Calculations on anion-doped polar o-Hf0.5Zr0.5O2 with 6.25% of the anion sites occupied by N and 3.12% of the O sites vacant as charge compensation (zero stress, one Hf16Zr16O58N4 SQS supercell, best unconstrained minimum-energy path found for switching 32 f.u.) with HSE06 on r²SCAN+rVV10 geometries yield a calculated band gap (at the transition state) of 4.17 eV.
With TASK, we obtain for an Si2=N• dangling bond near the Si3N4/polar Al0.25Ga0.75N interfaces (3.3 Å into the amorphous Si3N4 from interface 1, the metal face, (0001), of Al0.25Ga0.75N against Si3N4) (remark: one site in one model; one charge is only metastable; the glass itself may hold the carrier; the defect moves or rebonds away from this site; the same calculation in HSE06 missed its lab check) a transition level above valence band of Al0.25Ga0.75N (0/-1) of 0.29 eV.
Calculations on Hf2PdH2 in I4/mmm, No. 139 (cell and coordinates from the r²SCAN meta-GGA) with HSE06 + Boltzmann transport with a constant mean free path (remark: the same calculation in r2SCAN missed its lab check) yield an apparent carrier density from the size of the mean Hall coefficient at 295 K of 8.50 ×10²² cm⁻³ and a Hall mobility at 295 K per nm of mean free path of 0.832 cm²/(V s).
With r²SCAN on HSE06 geometries, we obtain for the vacancy–P complex (VC–PC) in 4H-SiC (4H polytype, charge 0, spin 1/2, on the hexagonal site of C and the quasi-cubic site of C, about Cs symmetry, nucleus: Si with 2 C at 1.95 Å, 1 P at 2.26 Å and 1 Si at 2.37 Å, 2.83 Å from the atom with the most spin) (remark: this charge is never the stable one; the isotropic part lacks core polarization) an isotropic ²⁹Si hyperfine coupling a of 9.85 MHz and an axial ²⁹Si hyperfine coupling b (A∥ = a + 2b) of -4.84 MHz.
Calculations on solid Ru(C5H4Br)(C5H5) (C5H4Br has SMILES Brc1ccc[cH-]1) (molecular crystal, space group P21/m, Z = 2 in the primitive cell) with r²SCAN+rVV10//rev-vdW-DF2 (remark: the same calculation in rev-vdW-DF2 missed its lab check on differences between like compounds; melting and decomposition are ignored) yield a log10 of the vapor pressure in Pa (25 °C) of -1.5, a log10 of the vapor pressure in Pa (75 °C) of 1.0, a log10 of the vapor pressure in Pa (125 °C) of 2.8 and a sublimation temperature at a vapor pressure of 1 Torr of 377 K.
With DFT (PBEsol), we obtain for L12 MgAg3 in Pm-3m (r2SCAN structure) a mean Fermi velocity of 13.1 ×10⁵ m/s.
With optB88-vdW//r²SCAN+rVV10, we obtain for the reaction SiCl4 → SiCl3* + Cl* (opening one of the surface's Si-O bonds) on dried amorphous SiO2, with strained, exposed Si and 1.4 free OH per nm² (1.45 nm² cell) (remark: not checked against measurements; one patch of a glass that a learned potential made; the slab has a lower form) a reaction energy (from the separated reactants to the adsorbed products) of -1.42 eV.
Calculations on perovskite SrTiO3 with 1 La for Sr and 1 Al for Ti in 4 formula units (lowest arrangement found, (111) film at +2% biaxial strain, space group P1, pseudocubic axes a ≤ b ≤ c, single domain at 0 K and fixed strain) with DFT (PBEsol) (remark: the same calculation in r2SCAN+rVV10 missed its lab check; functionals disagree on how polar it is; for one orientation of the dopants; seems to include a switch that may be irreversible; the cell is polar, so this may be a frozen ferroelectric's response; omits the quantum motion that keeps real SrTiO3 non-polar) yield a permittivity between fields of ±1 MV/cm (normal to the film) of 150, a polarization induced by 1 MV/cm (normal to the film, in the stiffer sense) of 9.48 μC/cm² and an energy density stored at 1 MV/cm (normal to the film, in the stiffer sense) of 4.74 J/cm³.
Calculations on interstitial B (B_i) in zinc-blende GaAs in F-43m, No. 216 (defects of charge +1, ignoring scattering from mobile carriers) with r²SCAN + T-matrix and Boltzmann transport (remark: this method missed its lab check on dopants that give free carriers; the defect's scattering is probably a little low) yield a lattice thermal conductivity at 300 K (1e17 defects/cm³) of 42.5 W/(m K), a lattice thermal conductivity at 300 K (1e18 defects/cm³) of 41.8 W/(m K), a lattice thermal conductivity at 300 K (1e19 defects/cm³) of 36.6 W/(m K), a lattice thermal conductivity at 300 K (1e20 defects/cm³) of 21.7 W/(m K) and a lattice thermal conductivity at 300 K (1e21 defects/cm³) of 9.08 W/(m K).
With HSE06 on r²SCAN geometries, we obtain for an O atom (bonded to 1 In, 1 Ga and 1 Zn; 2.94 Å from the defect) at an O vacancy (charge +2; the missing O was bonded to 1 In and 2 Ga; nearest metals Ga at 1.9 Å, Ga at 2.0 Å, In at 2.6 Å, In at 3.0 Å and Zn at 3.5 Å) in amorphous InGaZnO4 of low density (5.24 g/cm³) (remark: such values missed their lab check; a learned potential made the glass) a quadrupole coupling C_Q of ¹⁷O of 6.35 MHz.
With r2SCAN meta-GGA, we obtain for an O atom (neighbours Zn at 1.98 Å (which has 4 O), Zn at 1.98 Å (4 O), Zn at 2.04 Å (4 O), In at 2.09 Å (5 O); 3.14 Å from the defect) at an O vacancy holding one H (charge +1; as H on metal; the missing O was bonded to 1 In, 1 Ga and 1 Zn; nearest metals Zn at 1.8 Å, Ga at 2.0 Å, In at 2.7 Å, Zn at 3.3 Å and Zn at 3.4 Å) in amorphous InGaZnO_x (In/Ga/Zn molar ratio 5/1/6) (remark: not checked against measurements; a learned potential made the glass; without the cell's charged background, about 0.2 eV higher per unit of positive charge; with the core hole its sign may differ) an initial-state O 1s binding-energy shift (relative to its element's mean in the defect-free film) of 0.07 eV and an initial-state O 1s binding-energy shift (relative to the same atom without the defect) of -0.16 eV.
With HSE06 ΔSCF on r²SCAN geometries, we obtain for an O atom (neighbours Zn at 1.95 Å (which has 5 O), In at 2.05 Å (5 O), In at 2.05 Å (5 O); 2.61 Å from the defect) at an O vacancy holding one H (charge +1; as H on metal; the missing O was bonded to 3 In; nearest metals In at 2.0 Å, In at 2.3 Å, In at 2.5 Å, Zn at 3.6 Å and In at 3.7 Å) in amorphous InGaZnO_x (In/Ga/Zn molar ratio 3/1/2) (remark: not checked against measurements; a learned potential made the glass; without the cell's charged background, about 0.2 eV higher per unit of positive charge) a core-level O 1s binding-energy shift (relative to its element's mean in the defect-free film) of -0.87 eV.
With r²SCAN+rVV10, we obtain for the 180° wall between polar domains on the (21-30) plane of wurtzite Zn0.500Mg0.500O (an IDB* broken by a kink at every 2.5 cells, which steps forward by shifting these kinks along, for one random draw of 216 sites with no configurational averaging) a lattice constant a (of a single domain) of 3.247 Å and a lattice constant c (of a single domain) of 5.131 Å.
Calculations on an O atom (bonded to 2 Ga and 1 Zn; 2.75 Å from the defect) (the lower in coupling of 2 such) at an O vacancy (charge +2; the missing O was bonded to 1 Ga and 2 Zn; nearest metals Zn at 2.1 Å, Ga at 2.5 Å, Zn at 2.5 Å, Ga at 2.6 Å and Ga at 3.7 Å) in gallium zinc oxide (amorphous, 1 Ga per 2 Zn) with r2SCAN meta-GGA (remark: such values missed their lab check; a learned potential made the glass) yield a quadrupole coupling C_Q of ¹⁷O of 4.33 MHz and a field-gradient asymmetry η of 0.49.
With CCSD(T)//ωB97X-D3(BJ), we obtain for gaseous MnI2 (name: manganese diiodide) (remark: not checked against measurements; includes a large, rough spin-orbit shift) a vertical ionization energy of 9.40 eV.
Calculations on an O atom (bonded to 2 Ga and 1 Zn at 1.80 to 1.92 Å) in amorphous InGaZnO_x (In/Ga/Zn molar ratio 2/2/1) (pristine, quenched model 7) with LAK on r²SCAN geometries (remark: such values missed their lab check; a learned potential made the glass) yield a quadrupole coupling C_Q of ¹⁷O of 4.72 MHz.
With HSE06 hybrid DFT, we obtain for Mn on W's site beside an adatom of H in free-standing monolayer 2H-WS2 (remark: such values missed their lab check) a transition level above valence band (+1/0) of 0.56 eV, a transition level below conduction band (+1/0) of 1.80 eV, a transition level relative to the vacuum level (+1/0) of -5.55 eV, a transition level above valence band (0/-1) of 1.57 eV, a transition level below conduction band (0/-1) of 0.79 eV and a transition level relative to the vacuum level (0/-1) of -4.54 eV.
With ωB97M-V/SMD//B3LYP-D4, we obtain for the aqueous cleavage of the Si-O bond of SiF-O at a corner of the cube Si8O12, whose other corners bear H (a cluster model of SiO2) by H3PO4 (3 further explicit waters, etchant at 1 mol/L, associative path) (remark: this method missed its lab check) a Gibbs energy barrier at 25 °C (largest rise from the reactants or any minimum reached first) of 77.7 kJ/mol, a log10 of the Eyring rate per bond in s⁻¹ (25 °C, 1 mol/L of etchant) of -0.8 and a log10 of the second-order Eyring rate constant per bond in L mol⁻¹ s⁻¹ (25 °C, dilute limit) of -0.8.
With rev-vdW-DF2, we obtain for BO adspecies on the Si termination of NbSi2(10-12) a shortest bond from adsorbate B to surface Nb of 2.22 Å, a shortest bond from adsorbate B to surface Si of 2.26 Å, a shortest bond from adsorbate O to surface Si of 1.84 Å, a shortest bond from adsorbate O to surface Nb of 2.33 Å and a B-O bond length within the adsorbate of 1.37 Å.
With r²SCAN+rVV10 on rev-vdW-DF2 geometries, we obtain for an ordered monolayer of the alkyne C20H38 (R-C≡CH → RCC* + ½ H2, R = octadecyl) on bare Ru(0001) (remark: this kind of calculation missed its lab check) a packing density with the lowest energy per molecule (out of 3.97, 4.54 and 5.29) of 3.97 molecules/nm².
Calculations on O2 on Rh(111) in the presence of preadsorbed Cp (1.3 × 10¹⁴ cm⁻²) (periodic surface cell of 1.57 square nanometres) with RPBE//rev-vdW-DF2 (remark: the same calculation in rev-vdW-DF2 missed its lab check on clean surfaces) yield an adsorption energy (negative if bound) of -1.00 eV.
Calculations on TaHF4 adspecies on the Al termination of Al3Ta(110) with optB88-vdW//rev-vdW-DF2 (remark: the same calculation in rev-vdW-DF2 missed its lab check) yield a formation energy (against Ta(s), HF(g) and H2(g)) of -6.65 eV.
Calculations on gaseous WCl5(SMe2) (name: pentachloro(dimethyl sulfide)tungsten) with B2GP-PLYP-D3(BJ)//ωB97X-D3(BJ) (remark: not checked against measurements) yield a vertical ionization energy of 7.85 eV, an adiabatic ionization energy of 7.73 eV, a vertical electron affinity of 2.82 eV, an adiabatic electron affinity of 3.08 eV and an anion vertical detachment energy of 3.28 eV.
With transition-state theory on optB88-vdW//r²SCAN+rVV10, we obtain for the reaction O-H* + HfCl4 → O-HfCl3* + HCl at a full inhibitor layer of bis(dimethylamino)dimethylsilane (bound by SiMe2(NMe2)2 + H* → SiC4H12N* + C2H7N; 1.7 per nm²), less one molecule per cell, on a-HfO2 with a surface OH coverage of 6.7 per nm² (1.19 nm² supercell, gas pressure 10 Pa) (remark: not checked against measurements; from a constrained structure, not a true saddle; one patch of a glass that a learned potential made; the true top may be higher; with estimated vibrations) a log10 of the net rate per site in s⁻¹, ignoring competing reactions (150 °C) of 3.8, a log10 of the net rate per site in s⁻¹, ignoring competing reactions (250 °C) of 4.1 and a log10 of the net rate per site in s⁻¹, ignoring competing reactions (350 °C) of 4.1.